Q: What does PET-OMat-S (machine-learned potential) give for tetragonal Pb5C4Ge in I-4m2, #119 ((001) plane strained biaxially by +0.5%)?
A: The E(ε) − E(0) is 0.322 meV per atom and the mean in-plane stress σ_∥ (positive = tensile) is 0.472 GPa.